Simulation summary

HISS predicts that the aluminum–fluorine complex (Al_Si–F_i) in 4H-SiC (at the h site of Si, total magnetic moment 0 μ_B for q = 0 and 1 μ_B for q = -1, metastable configuration for q = 0) (remark: one charge is never the lowest (negative U); the carrier changes its orbital on the way; one vibration describes it poorly; such barriers missed their lab check, and real ones can be far lower) has a classical hole capture barrier at charge -1 from the configuration coordinate diagram of 0.00 eV.
r2SCAN meta-GGA predicts that Ca on Ga's site next to a vacancy of O in β-Ga2O3 (space group C2/m) (on the O site with 3 Ga neighbours at a mean 1.91 Å and the Ga site with 6 O neighbours at a mean 2.00 Å, net spin 1 μB at charge +2 and 0 μB at charge +1, in a metastable form at charge +2) (remark: one charge would lose its carrier to a band; the host also self-traps holes; such barriers missed their lab check, and real ones can be far lower) has a classical hole capture barrier at charge +1 from the configuration coordinate diagram of 0.32 eV.
DD-r2SCAN gives the magnesium–zinc complex (Mg_Ga–Zn_Ga) in GaN (total magnetic moment 1 μB for q = -1 and 0 μB for q = -2) (remark: the pair isn't bound at some charges; such barriers missed their lab check, and real ones can be far lower) a classical electron capture barrier at charge -1 from the configuration coordinate diagram of 1.04 eV, a Marcus barrier height for electron trapping at the defect with charge -1 of 1.72 eV and a Marcus barrier for hole capture in charge state -2 of 0.28 eV.
r2SCAN meta-GGA predicts that a substitutional boron impurity at the germanium site in α-quartz GeO2 (space group P3_121) (spin magnetic moments of 2 and 1 μB in charge states +1 and 0, respectively, metastable in charge state +1) (remark: the same atoms are lower as another defect; one charge would lose its carrier to a band; depends on the cell's size; from an extrapolated curve; such barriers missed their lab check, and real ones can be far lower) has a classical hole capture barrier at charge 0 from the configuration coordinate diagram of 0.16 eV and a Marcus barrier for hole capture in charge state 0 of 0.16 eV.
DD-r2SCAN gives the aluminum–nitrogen complex (Al_Si–N_Si) in Si (total magnetic moment 0 μB for q = 0 and 1 μB for q = -1) (remark: the carrier changes its orbital on the way; from an extrapolated curve; such barriers missed their lab check, and real ones can be far lower) a classical electron capture barrier at charge 0 from the configuration coordinate diagram of 0.09 eV.
r2SCAN meta-GGA predicts that a substitutional osmium impurity at the zinc site in ZnO (spin magnetic moments of 2 and 3 μB in charge states +2 and +1, respectively, metastable in charge state +2) (remark: a lower electronic state was found; the spin is unsure; from an extrapolated curve; such barriers missed their lab check, and real ones can be far lower) has a classical electron capture barrier at charge +2 from the configuration coordinate diagram of 0.27 eV, a Marcus barrier height for electron trapping at the defect with charge +2 of 0.26 eV and a Marcus barrier for hole capture in charge state +1 of 0.01 eV.
r2SCAN meta-GGA predicts that the tin–vacancy complex (Sn_Ga–V_Ga) in ZnGaInO4 (space group P2/m) (ordered cation arrangement, net magnetization 1 μB (q = -1), 0 μB (q = -2)) (remark: one charge is never the lowest (negative U); from an extrapolated curve; such barriers missed their lab check, and real ones can be far lower) has a classical hole capture barrier at charge -2 from the configuration coordinate diagram of 0.07 eV.
DD-r2SCAN gives the barium–fluorine complex (Ba_Hf–F_O) in monoclinic HfO2 (space group P2_1/c) (O site with 3 Hf ligands, mean bond length 2.08 Å, net spin moment 1 μB when the charge is +2 and 0 μB when it is +1) (remark: the host also self-traps holes; from an extrapolated curve; such barriers missed their lab check, and real ones can be far lower) a classical hole capture barrier at charge +1 from the configuration coordinate diagram of 0.01 eV and a Marcus barrier for hole capture in charge state +1 of 0.03 eV.